According to r2SCAN, Si diffusion via vacancies in ditantalum nitride (space group P-31m) (on Ta's site, paired with a vacancy of Ta) (remark: this method missed its lab check) has an activation energy of diffusion at a fixed vacancy concentration of 2.39 eV.
At the r2SCAN+rVV10//rev-vdW-DF2 level, SiCl2F2 adsorbed on Si-terminated tetragonal WSi2(112) (remark: the same calculation in rev-vdW-DF2 missed its lab check on binding energies) shows a harmonic free energy of adsorption at 10 Pa and 200 °C of 0.86 eV, a harmonic free energy of adsorption at 10 Pa and 300 °C of 1.09 eV and a harmonic free energy of adsorption at 10 Pa and 400 °C of 1.33 eV.
According to r2SCAN with a full core hole, an O atom (neighbours Ga at 1.82 Å (which has 4 O), In at 2.10 Å (4 O), In at 2.23 Å (5 O); 3.16 Å from the defect) at an O vacancy (charge +2; the missing O was bonded to 1 In and 2 Zn; nearest metals In at 2.3 Å, Zn at 2.5 Å, Zn at 2.8 Å, Ga at 3.2 Å and Ga at 3.4 Å) in amorphous InGaZnO4 with a low mass density of 4.75 g cm⁻³ (1 eV broadening, energy scale calibrated to ZnO's measured peak) (remark: not checked against measurements; a learned potential made the glass) has an absolute height of the 1st of 4 peaks in the oxygen K-edge absorption spectrum of 0.79 Mb, an O K-edge XAS intensity at the top of peak 2 of 4 (as a cross section) of 0.88 Mb, a photoabsorption cross-section σ at the 3rd of 4 O K-edge peaks of 0.50 Mb and an O K-edge NEXAFS peak height (absolute cross section, 4th of 4 peaks) of 0.42 Mb.
According to r2SCAN+rVV10, HfO2 in the polar orthorhombic Pca2_1 phase ((011) film at 0% biaxial strain, single domain, axis 1 the long one and 3 along the polarization as counted from fluorite) (remark: not checked against measurements) has an elastic stiffness C11 of 414 GPa, an elastic stiffness C22 of 420 GPa, an elastic stiffness C33 of 408 GPa, an elastic stiffness C23 of 135 GPa, an elastic stiffness C13 of 121 GPa and an elastic stiffness C12 of 160 GPa.
According to optB88-vdW//r2SCAN+rVV10, the reaction Ru(CO)3(tmm·H)* + H2 → RuH(CO)3* + tmm·H2 on methylated amorphous SiO2 (a model of SiOCH), with 2.8 Si-CH3 and 1.4 OH per nm², carrying the product of O-H* + Ru(tmm)(CO)3 → O-Ru(CO)3(tmm·H)* (1.45 nm² cell) (remark: not checked against measurements; one patch of a glass that a learned potential made; the precursor's own reaction is doubtful; the slab may have a lower form) has an activation energy from the adsorbed state of 1.23 eV, a transition-state level, with the zero of energy at the separated reactants of 1.14 eV, a reaction energy to the adsorbed products, relative to the separated reactants of -0.63 eV, a reaction energy to the fully separated products, referenced to the separated reactants of 0.90 eV, a reaction energy between isolated reactants and isolated products, surface annealed of 0.72 eV and a gaseous product desorption energy of 1.52 eV.
At the ωB97X-D3(BJ) level, gaseous B2(OH)4 (name: tetrahydroxydiboron) shows a ZPE correction of 1.891 eV.
According to DD-RSH-CAM, Sn on Ge's site in α-quartz GeO2 (space group P3121) has an emission FWHM at 300 K for electron capture in charge state +1 of 0.85 eV.
At the harmonic transition-state theory on RPBE//rev-vdW-DF2 level, the C2H2 + O → CHC + OH reaction with all species adsorbed on Ir(111) shows a 200 °C forward rate constant per site at unit coverages, log10(k/s⁻¹) of -3.9, a 300 °C forward rate constant per site at unit coverages, log10(k/s⁻¹) of -0.9, a 400 °C forward rate constant per site at unit coverages, log10(k/s⁻¹) of 1.3 and a lg(k_rev/s⁻¹) at 300 °C, site-normalised, unit coverages of 5.4.